| compound | space group | case | lab value | theory | remark | result |
|---|---|---|---|---|---|---|
| MgAs2O4 | P42/mbc | - | - | r²SCAN | - | B0 63 GPa |
| ilmenite-type MgTiO₃ | - | - | thermal conductivity 7.53 W/(m K) (commercial dielectric ceramic grade), thermal conductivity 6.7 W/(m K) (ceramic, 298 K, 1.7% porosity) | HSE06 | - | κph(300 K) along a from HSE06 Boltzmann transport calculations 11.47 W m-1 K-1; BTE-calculated LTC along the b axis at 300 K using HSE06 11.47 W m-1 K-1; lattice thermal conductivity along the c axis at 300 K (BTE, HSE06) 10.48 W m-1 K-1; cutoff MFP giving half of the total lattice thermal conductivity at 300 K by the BTE with the HSE06 hybrid functional 43.7 nm; HSE06-BTE average κ_lat at 300 K with no isotope scattering 11.26 W m-1 K-1; proportion of heat-carrying phonon scattering due to 4-phonon interactions at 300 K (Peierls-Boltzmann equation, HSE06 hybrid functional) 4.4 % |
| RbCrUO6 | P21/c | - | - | r2SCAN+U | - | B0 40 GPa |
| AgBiW₂O₈ | C2/m | gap: HSE06, wavelength: 589, thickness: 500 | - | r2SCAN with spin-orbit coupling, by independent particles and with the shift to HSE06's gap, where absorption reaches 1 per μm | by direct transitions alone, 0.15 eV above the indirect gap | E(α = 1 μm⁻¹) with SOC 3.57 eV |
| mcbirneyite (Cu₃V₂O₈) | - | - | - | r2SCAN+U with the gap of HSE06, with independent particles | - | thin-film extinction coefficient (k) at λ = 365 nm 0.08; n (film, λ = 365 nm) 2.53 |
| Zr₆Tc₅Au | P3̄m1 | spin-orbit: if heavy | - | the Boltzmann equation for a metal (on r2SCAN's electron-phonon coupling, with PBEsol's spin-orbit correction) | - | phonon contribution to the electrical resistivity at 300 K at the r2SCAN level, with any spin-orbit coupling (SOC) correction included 14.23 μΩ-cm; phonon-limited resistivity along the most conductive direction at 300 K 12.95 μΩ-cm; maximum-to-minimum directional resistivity ratio 1.37; conduction-electron mean free path at 300 K calculated with r2SCAN plus any correction for spin-orbit interaction 13.3 nm; Drude relaxation time at 300 K (r2SCAN, with any spin-orbit correction) 19.4 fs; ρ(300 K) for 8 nm × 8 nm wire (r2SCAN, SOC-corrected where applicable) 31.0 μΩ-cm |
| Rh₃Si₅ | P2₁/c | - | - | r²SCAN | - | ρ_calc 6.41 g/cm³; decomposition energy ΔEd (compound minus competing phases) 30 meV atom⁻¹; cohesive energy Ec 5.57 eV per atom |
| orthorhombic MgSiN2 | Pna21 | temperature: 900, bands: hse06, carriers: holes, doping: 19 | - | AMSET without the carriers' screening of phonons (r2SCAN's bands fitted to HSE06's, with spin-orbit coupling) | - | μh (AMSET, 900 K) 2 cm²/(V s); AMSET hole mobility along the second-best axis at 900 K 1 cm²/(V s); fraction of hole scattering due to polar phonons in the pure crystal at 900 K 87 %; polar optical phonon scattering rate of holes in the pure crystal at 900 K 378.2 per ps; μh (p = 10¹⁹ cm⁻³, 900 K, AMSET) 2 cm²/(V s); electrical conductivity σ computed with AMSET for 10¹⁹ cm⁻³ hole doping at 900 K 3 S/cm |
| Ca30FeVO32 | P4/mmm | - | - | r2SCAN+U | - | B0 119 GPa |
| Mg2In2TeS4 | P-3m1 | (0001) surface | - | r2SCAN+rVV10 | - | specific surface energy 0.14 J/m^2 |
| LaMgCu₂ | P6₃/mmc | - | - | Meep, on r2SCAN | - | extinction ratio of the wire-grid polariser at a wavelength of 193 nm 10.2 dB; WGP transmittance at 193 nm 25 % |
| TiTaN | P4/nmm | (001) surface | - | r²SCAN | - | specific surface energy 1.90 J/m^2 |